Computed values

F⁺ fragment ion production via e⁻ + WO2F → WO2 + F⁺ + 2e⁻ in the gas phase by r²SCAN-D4//ωB97X-D3(BJ) (remark: not checked against measurements) => thermochemical threshold energy at 0 K 23.89 eV
gas-phase dissociative electron attachment e⁻ + Ir(dmae) → Ir⁻ + dmae, dmae: 2-dimethylaminoethoxo by r²SCAN-D4//ωB97X-D3(BJ) (remark: not checked against measurements) => thermochemical threshold energy at 0 K 1.66 eV
gas-phase dissociative electron attachment e⁻ + SiH(OMe)3 → Si(OMe)3⁻ + H by r²SCAN-D4//ωB97X-D3(BJ) (remark: not checked against measurements) => thermochemical threshold energy at 0 K 2.67 eV
F⁺ fragment ion production via e⁻ + AlHFCl → AlHCl + F⁺ + 2e⁻ in the gas phase by r²SCAN-D4//ωB97X-D3(BJ) (remark: not checked against measurements) => thermochemical threshold energy at 0 K 24.10 eV